{"formula": "Ge3Si", "sg": "#115", "case": "under biaxial strain of -3% in the (001) plane", "xc": "GFN1-xTB (tight binding)", "V/N [Å^3/atom]": 23}